Computed values

Compound; Symmetry; Case; Functional; Remark; Result
amorphous HfO2 between TiN(001) electrodes; -; "O atom (bonded to 3 Hf at 2.04 to 2.28 Å; 3.4 Å from the defect's centre; 5.2 Å into the amorphous HfO2 from the electrode's outer plane) at N on O's site (2.4 Å into the amorphous HfO2 from the electrode's outer plane) in a stack"; PBEsol ΔSCF on r2SCAN geometries; "atoms' shifts narrowly missed their lab check; one small model of the interface; the stack has a lower, rebuilt form; includes a wider rearrangement of the stack; the shift's zero is unsure by a few tenths of an eV"; "O 1s core-level shift relative to the mean binding energy 3 to 5.5 Å from the metal in defect-free amorphous HfO2 -0.14 eV; O 1s initial-state BE shift relative to the average for atoms between 3 and 5.5 Å from the metal in pristine amorphous HfO2 -0.23 eV; final-state relaxation contribution to the O 1s BE shift relative to the average for atoms 3 to 5.5 Å from the metal in pristine amorphous HfO2 0.09 eV"
Ru(Me-amd)2(CO)2 adsorbed on Ru(0001) precovered with 5.0 CH3 per nm²; -; 1.59 nm² cell, Me-amd: N,N'-dimethylacetamidinate; RPBE//rev-vdW-DF2; "the same calculation in rev-vdW-DF2 missed its lab check on clean surfaces; it binds differently on the clean surface"; E_ads − E_ads(clean surface), positive if weaker 2.49 eV
Zr; P6_3/mmc, #194; Ir diffusing interstitially; RPBE on r2SCAN geometries; "not checked against measurements; a lower path may be missing"; dissolution energy of Ir at the rate-limiting saddle point (reference: bulk iridium) 0.50 eV
amorphous In-Zn oxide (In:Zn = 5:1); -; "In atom (with a share of the trapped electrons; neighbours O at 2.02, 2.16 and 2.29 Å; nearest metal In at 2.89 Å; 2.79 Å from the defect) at interstitial H (charge -1; as a hydroxyl; nearest metals Zn at 2.6 Å, In at 2.6 Å, In at 2.7 Å, In at 2.8 Å and In at 2.8 Å)"; r²SCAN; "not checked against measurements; a learned potential made the glass; it may ionize in a larger cell; metals trap two of the electrons, and in HSE06 such forms are almost never as stable as charge +1; includes a lasting rearrangement of the glass; without the cell's charged background, about 0.2 eV higher per unit of positive charge; with the core hole its sign may differ"; "initial-state In 1s core-level binding energy shift relative to the In average in the defect-free film 0.51 eV; initial-state ΔBE(In 1s) vs. the same atom without the defect 0.33 eV"